With rev-vdW-DF2, we obtain for the reaction HCOOH* → HCO* + OH* on Mo(110) precovered with 10.7 CO per nm² (1.12 nm² cell) (remark: not checked against measurements) a reaction energy (each species adsorbed separately) of -0.99 eV.